{"compound": "gaseous ZrO", "system": "name: zirconium monoxide", "method": "r²SCAN-D4//ωB97X-D3(BJ)", "remark": "not checked against measurements", "vertical electron detachment energy of the anion [eV]": 1.09}